ordered HfS₀.₂₅SeTe₀.₇₅ (space group P1)
functional: MGGAC
average DOS within approximately ±0.4 eV of the Fermi level: 0.145 states/eV per atom

Zr₆ZnN (space group P1̄), Nb_Zr defect (13-fold site), 1 in every 18 substituted
functional: DFT-PBEsol
substitutional energy: 0.52 eV

LiSi2As3 (space group Imm2)
functional: DFT-r2SCAN
compression modulus: 57 GPa

BaIrPtO6 (space group P312)
functional: DFT-PBEsol
remark: doubtful
G_VRH: 31.81 GPa
Young's modulus (Voigt–Reuss–Hill average): 85.67 GPa
elastic tensor component C11: 188.9 GPa
elastic tensor component C12: 119.0 GPa
elastic tensor component C13: 58.71 GPa
elastic tensor component C33: 89.13 GPa

PdF₃ (101̄0) surface (space group P321), t_film = 10.9 Å
functional: DFT-PBEsol
average DOS within approximately ±0.2 eV of the Fermi level: 0.687 states/eV per atom

YSc₅C₂ (space group C2/m)
functional: PET-OMAD-S (machine-learned potential)
G_VRH: 41.41 GPa
Young's modulus (Voigt–Reuss–Hill average): 102.8 GPa
highest zone-center phonon frequency of the computed cell: 515.3 cm^-1
ΔH_mix relative to Y₃C (Immm) and Sc₃C (Immm): 21.92 meV per atom
Poisson's ratio from the Hill-averaged bulk and shear moduli: 0.241
longitudinal wave velocity of the polycrystalline aggregate: 5.847 km s⁻¹

Y₂GaSi₂, (100) thin film, thickness: approx. 8 Å, indexing: ordered cell
functional: HISS
calculated energy gap: 0.00 eV

RuPdNi2B2 (space group Fmm2)
functional: SevenNet-l3i5 (machine-learned potential)
average volume per atom: 10.3 A^3/atom